DFT results

transition-state theory on rev-vdW-DF2//r²SCAN+rVV10 (no better than guessing on published processes) gives the initial uptake of HfCl4 with no inhibitor on bare W(110) versus amorphous Si3N4 with surface densities of 4.3 nm⁻² NH2 and 4.3 nm⁻² NH (at 10 Pa precursor) (remark: this method missed its lab check on sticking probabilities; first steps on ideal surfaces, not a film's selectivity; one patch of a glass that a learned potential made; the slab has a lower form; this approach missed its lab check on selectivity; uptake on Si3N4 may be too high; uptake on W(110) may be too high) a log10 of the uptake rate on W(110) over that on Si3N4 (150 °C) of 0.0, a log10 of the uptake rate on W(110) over that on Si3N4 (250 °C) of 0.0 and a log10 of the uptake rate on W(110) over that on Si3N4 (350 °C) of 0.0.